Simulation summary

- a shorted capacitor of polar (Pca21) ZrO2 (001) between VO2-ended SrVO3(001) electrodes, 8 cation planes thick, cubic perovskite SrVO3 strained to fit the film, abrupt single-domain model, polarization counted from cubic fluorite, at the interface that the polarization points toward: r²SCAN+rVV10 (remark: not checked against measurements; the electrode is strained by up to 6.3%; an electrode reconstructed) interfacial O–V contact density (O in the film, V in the electrode) 7.5 per nm², shortest O(film)–V(electrode) distance 2.03 Å, ⟨d⟩ of O(film)–V(electrode) contacts 2.03 Å, interfacial Zr–O contact density (Zr in the film, O in the electrode) 22.5 per nm², shortest Zr(film)–O(electrode) distance 2.27 Å, ⟨d⟩ of Zr(film)–O(electrode) contacts 2.37 Å